Compound	Space group	Functional	Remark	top zone-centre optical mode [1/cm]
Na₃GeTe₃	P2₁/c	r2SCANh	without LO-TO splitting	276
LuAuO₂	R3̄m	r2SCANh	without LO-TO splitting	675
Sr₂V₃O₉	Cc	r2SCAN+U	without LO-TO splitting	974
barium lutetium tantalate	Fm3̄m	r2SCAN0	without LO-TO splitting	855
Lu₂MoO₆	P321	r2SCANh	without LO-TO splitting	815
ordered Hf₀.₅Zr₀.₅O₂	P2₁/c	PBE0	without LO-TO splitting	796
CuAlSiO4	R3c	r2SCAN	without LO-TO splitting	1117
Cr₃MoO₆	R3	r2SCAN+U	without LO-TO splitting	662